At the r²SCAN level, a neutral Sn vacancy (5-fold site) in Ba2SrPd4Sn3 (P-4m2) (30-atom cell) shows a mean outward shift of the defect site's first shell of neighbours of -0.150 Å and a largest shift of a host atom of 0.294 Å.
At the r²SCAN level, neutral sulfur on the selenium site in ordered YSe₀.₇₅S₀.₂₅ (Pm3̄m, cubic) (32-site supercell) shows a mean outward shift of the defect site's first shell of neighbours of -0.124 Å and a largest shift of a host atom of 0.134 Å.
At the r²SCAN level, a neutral silver vacancy in AgAu₅ (P4/mmm, tetragonal) (24-site supercell) shows a mean outward shift of the defect site's first shell of neighbours of -0.032 Å and a largest shift of a host atom of 0.049 Å.
At the r²SCAN level, a neutral iridium vacancy in Ni₃Co₂IrSi₆ (Pmm2, orthorhombic) (48-site supercell) shows a mean outward shift of the defect site's first shell of neighbours of -0.070 Å and a largest shift of a host atom of 0.136 Å.
At the PBEsol level, a neutral aluminum vacancy (site 5 of 5) in ordered In₀.₅Al₂.₅N₂P (Cm, monoclinic) (36-site supercell) shows a mean outward shift of the defect site's first shell of neighbours of -0.663 Å and a largest shift of a host atom of 1.998 Å.
According to r²SCAN, a neutral ruthenium vacancy (site 4 of 4) in Al₅Ru₈Ti₃ (I4mm, tetragonal) (32-site supercell) has a mean outward shift of the defect site's first shell of neighbours of 0.008 Å and a largest shift of a host atom of 0.021 Å.
According to r²SCAN, a neutral niobium vacancy in PdNbTi₂ (P4/mmm, tetragonal) (32-site supercell) has a mean outward shift of the defect site's first shell of neighbours of -0.109 Å and a largest shift of a host atom of 0.109 Å.
According to r²SCAN, a neutral zirconium vacancy (11-fold site) in PtZr₆Ge₂ (P31m, trigonal) (27-site supercell) has a mean outward shift of the defect site's first shell of neighbours of -0.021 Å and a largest shift of a host atom of 0.248 Å.
At the r²SCAN level, a neutral Sn-on-Se antisite (site 1 of 2) in Tl2Cu2SnSe4 (Fmm2) (36-atom cell) shows a mean outward shift of the defect site's first shell of neighbours of 0.068 Å and a largest shift of a host atom of 0.551 Å.
At the r²SCAN level, neutral hafnium on the titanium site in ordered Hf₀.₅Ti₀.₅Ni₂ (F4̄3m, cubic) (24-site supercell) shows a mean outward shift of the defect site's first shell of neighbours of 0.023 Å and a largest shift of a host atom of 0.067 Å.
At the r²SCAN level, a neutral Pt-on-Zr antisite in ZrPtGa2 (Pnma) (32-atom cell) shows a mean outward shift of the defect site's first shell of neighbours of -0.005 Å and a largest shift of a host atom of 0.123 Å.
At the r²SCAN level, a neutral cadmium vacancy in SnCdRb₂ (Cmcm, orthorhombic) (32-site supercell) shows a mean outward shift of the defect site's first shell of neighbours of -0.307 Å and a largest shift of a host atom of 0.307 Å.